formula  symmetry  system  method  remark  result
Hf2ZrGa3  Cmmm, No. 65  -  PBEsol  without LO-TO splitting  highest-frequency Γ mode without LO–TO splitting 222 cm-1
InB2NSb2  Cm, No. 8  -  r2SCAN  -  ρ_calc 5.777 g/cm3; average nearest-neighbour interatomic distance 2.013 angstrom; unit cell dimension a 12.00 angstrom; b 2.838 angstrom; unit cell dimension c 6.757 angstrom; β (conventional cell) 100.3 degrees
AlTiZnGa  Pmmm, No. 47  -  vdW-DF-cx  -  volume per atom 14.9 A^3/atom
WPt2  I4/mmm, No. 139  -  HSE06  doubtful  average Fermi velocity 3.364 10⁵ m/s
Zr5Ni3  P4/mmm, No. 123  -  HSE06  -  calculated E_gap 0.00 eV
MgZn2Se2Te  P3m1  -  MN12-SX  -  calculated E_gap 1.44 eV
ordered KLiSe0.5Te0.5  P4mm, No. 99  +2.4% uniaxial strain along [110]  mBEEF  -  volume per atom 27.4 A^3/atom
Ti4Zn  I4/mmm, No. 139  +2.4% biaxial strain in the (100) plane  MACE-MPA-0 (machine-learned potential)  -  wavenumber of the lowest-lying optical phonon at the Brillouin zone centre (negative if imaginary) 100.8 cm-1
NbAsP  P4/nmm, No. 129  -  PET-OMat-S (machine-learned potential)  without LO-TO splitting  highest-frequency Γ mode without LO–TO splitting 353 cm-1
LaPtSn2Si  I4mm, No. 107  -  HSE06  -  density of states N(E) averaged over approximately E_F ± 0.2 eV 0.210 states/eV per atom
Zn3ScAlS6  R3m  -  r2SCAN+D3(BJ)-ATM  -  hole effective mass (harmonic mean over directions) 0.763 m₀
MgScAuCu  F-43m, No. 216  -  vdW-DF  -  ΔE_f -0.52 eV per atom
La3Y3Zn3Al2Ga  Imm2, No. 44  -  HISS+SOC  -  calculated E_gap 0.00 eV
AuAg3  P-6m2, No. 187  -  MS-PBEl  -  density of states N(E) averaged over approximately E_F ± 0.2 eV 0.290 states/eV per atom; average Fermi velocity 12.54 10⁵ m/s
Ca2Pd3Au  R-3m, No. 166  -  r2SCAN+rVV10  -  volume per atom 19.1 A^3/atom
HfZrZnGa  I-4m2, No. 119  -  LDA  -  ΔE_f -0.41 eV per atom